Calculated properties

Cu₂GaAlSe₄ [I4̄], neutral vacancy on the Cu sublattice (V_{Cu}) (site 2 of 2), pure-element reservoirs, 40-atom supercell by PET-MAD-S 1.6 (machine-learned potential) → defect formation energy 0.13 eV
Na₂Li₂Ba₃SrH₁₂ [P4̄m2], neutral antisite Ba on the Na sublattice (Ba_{Na}), pure-element reservoirs, 40-atom supercell by LDA (remark: doubtful: it includes the strain energy of another functional's geometry) → defect formation energy 1.58 eV
Ba₂BiSbO₄Cl₂ [Amm2], neutral vacancy on the Cl sublattice (V_{Cl}) (4-fold site), pure-element reservoirs, 30-atom supercell by r2SCAN → defect formation energy 4.43 eV
ordered TiSi₀.₅Ge₀.₅ [Pmmm], neutral vacancy on the Ti sublattice (V_{Ti}) (site 1 of 2), -1.2% biaxial epitaxial strain on (100) (ordered-phase indexing), 32-atom simulation cell, elemental phases as reference by PET-OMat-S (machine-learned potential) → defect formation energy 1.52 eV
HfTiSn₂S₈ [P3m1], neutral vacancy on the S sublattice (V_{S}) (site 4 of 8), pure-element reservoirs, 36-atom supercell by PBE+D3(BJ) → defect formation energy 1.80 eV
zinc-blende GaSb [F-43m], neutral Sb vacancy, 32-atom cell, Sb-rich by vdW-DF-cx (remark: doubtful: it includes the strain energy of another functional's geometry) → defect formation energy 2.58 eV
RbC2N3 [Pbcm], neutral Rb vacancy, 24-atom cell, from the pure elements by PET-OMat-S (machine-learned potential) → defect formation energy 3.62 eV
TiSiC₂ [P3m1], neutral vacancy on the C sublattice (V_{C}) (site 1 of 8), pure-element reservoirs, 48-atom supercell by PET-OMat-S (machine-learned potential) → defect formation energy 0.69 eV
ordered Sn₀.₅Si₀.₅O₂ [Cmmm], neutral vacancy on the Sn sublattice (V_{Sn}), pure-element reservoirs, 24-atom supercell by SevenNet-l3i5 (machine-learned potential) → defect formation energy 8.24 eV
Mg₂SnSiN₄ [I4̄], neutral interstitial N (Nᵢ), pure-element reservoirs, 32-atom supercell by r2SCAN (remark: doubtful: it includes the strain energy of another functional's geometry) → defect formation energy 3.71 eV
AgAuF4 [I4/mcm], neutral Ag-on-Au antisite, 24-atom cell, from the pure elements by r²SCAN+D4 (remark: doubtful: it includes the strain energy of another functional's geometry) → defect formation energy -0.21 eV
phenacite-type Ge₃N₄, neutral interstitial N (Nᵢ), 28-atom supercell, Ge-rich conditions by BLYP+D3 (remark: doubtful: it includes the strain energy of another functional's geometry) → defect formation energy 4.23 eV
ordered Sc₀.₅In₀.₅N [P3m1], neutral vacancy on the In sublattice (V_{In}), (0001) biaxial strain ε = -2%, 36-atom cell, relative to the pure elements by PBEsol → defect formation energy 6.73 eV
MgHgZnTe₃ [P3m1], neutral Cu interstitial (Cuᵢ), pure-element reservoirs, 24-atom supercell by MACE-MPA-0+D3(BJ) (machine-learned potential) → defect formation energy 1.10 eV
Cu3Ga [P63/mmc], neutral Cu-on-Ga antisite, 24-atom cell, Ga-rich by PET-OMat-S (machine-learned potential) → defect formation energy 0.55 eV
Cr3Si-type Nb₃Pt, neutral H interstitial (Hᵢ), 32-atom supercell, Pt-rich conditions by PET-OMat-S (machine-learned potential) → defect formation energy 0.24 eV
In3Al2P5 [Cm], neutral P vacancy (site 3 of 5), 30-atom cell, from the pure elements by SevenNet-l3i5 (machine-learned potential) → defect formation energy 3.90 eV
BaCaTi2O6 [Amm2], neutral O vacancy (3-fold site), 30-atom cell, from the pure elements by r2SCAN → defect formation energy 5.44 eV
InAlPAs [R3m], neutral interstitial As (Asᵢ), pure-element reservoirs, 28-atom supercell by MACE-MPA-0 (machine-learned potential) → defect formation energy 2.31 eV
Pb₈SSe₃Te₄ [C2/m], neutral antisite S on the Se sublattice (S_{Se}) (site 1 of 2), pure-element reservoirs, 32-atom supercell by PET-OMat-S (machine-learned potential) → defect formation energy 0.10 eV
SnGeSi₄N₈ [R3m], neutral vacancy on the N sublattice (V_{N}) (next to 1 Ge and 3 Si), pure-element reservoirs, 28-atom supercell by PBEsol (remark: doubtful: it includes the strain energy of another functional's geometry) → defect formation energy 3.94 eV
RuB2-type OsB₂, neutral vacancy on the B sublattice (V_{B}), 24-atom supercell, B-rich conditions by r2SCAN → defect formation energy 0.94 eV
Al₂SbBi [Pm], neutral antisite Sb on the Al sublattice (Sb_{Al}) (site 6 of 6), pure-element reservoirs, 24-atom supercell by PBE (remark: doubtful) → defect formation energy 1.28 eV
half-Heusler HfPdSn, neutral vacancy on the Pd sublattice (V_{Pd}), pure-element reservoirs, 24-atom supercell by r2SCAN → defect formation energy 3.05 eV